Task: estimate the r²SCAN+SOC result for LaAg₂SbSe₄ (Imma, #74).
Answer: r2SCAN band gap with spin-orbit coupling 0.35 eV